Calculated properties

PdTeI [P42/mmc]
functional: r2SCAN+rVV10
shear modulus μ: 17.8 GPa
Young's modulus (Y): 44.9 GPa
ν: 0.26
theoretical density: 6.81 g/cm³
bulk modulus of elasticity: 31.2 GPa
universal elastic anisotropy index: 0.62

Cs2LiPuCl6 [Fm-3m]
functional: r2SCAN+U
principal EFG component Vzz at the Cs site: 0.007 ×10²¹ V/m²
cesium electric field gradient (EFG) asymmetry parameter: 0.00
unsigned quadrupole coupling constant (QCC) of Cs: 0.0006 MHz
highest nuclear quadrupole resonance frequency of cesium: 0.0001 MHz
principal EFG component Vzz at the Li site: -0.015 ×10²¹ V/m²
lithium electric field gradient (EFG) asymmetry parameter: 0.00

TaCu2SmSr2O8 [P4/mmm]
functional: r2SCAN+U
remark: 4f levels left out
theoretical VBM–CBM gap: 1.34 eV

CuAsTe2 [Pnma]
functional: r2SCAN+rVV10
average electron effective mass: 0.33 m_e

HgRb2F8 [C2/m]
functional: HSE06
theoretical minimum direct band gap: 2.43 eV
theoretical E_gap with SO coupling: 2.39 eV

C16H24N2NiO10S2 [P-1]
functional: r2SCAN+rVV10
Ni–O nearest-neighbor distance: 2.03 Å

WTl3F7 [R3m]
functional: r2SCAN+U shifted to the HSE06 gap
theoretical energy difference ΔE (absorption onset minus band gap): 0.87 eV
absorption threshold for vertical transitions at α = 10 μm⁻¹: 3.77 eV
α_direct at λ = 589 nm: 0.64 per μm
maximum theoretical PV efficiency for a 0.5-micrometer-thick absorber (direct absorption only): 9.2 %

Sn4AlPt3La2 [P-4m2]
functional: r2SCAN
average atomic basin volume of lanthanum from Bader analysis: 23.1 Å3
average atomic basin volume of platinum from Bader analysis: 26.5 Å3
average atomic basin volume of aluminum from Bader analysis: 12.7 Å3
average atomic basin volume of tin from Bader analysis: 22.5 Å3